Computed values

crystal	case	method	remark	¹⁰¹Ru NQCC (eQV_zz/h) [MHz]
monoclinic HfO2	ruthenium interstitial defect (Ru(i)), charge +3, spin 1/2, about Ci symmetry, nucleus: Ru with 6 O at 1.98 to 2.18 Å and 2 Hf at 2.58 Å, part of the defect and with the most spin	PBEsol on HSE06 geometries	not checked against measurements	191
Si	ruthenium interstitial defect (Ru(i)), charge -1, spin 1/2, about D2d symmetry, nucleus: Ru with 10 Si at 2.44 to 2.73 Å, part of the defect and with the most spin	r²SCAN on HSE06 geometries	not checked against measurements	-65.8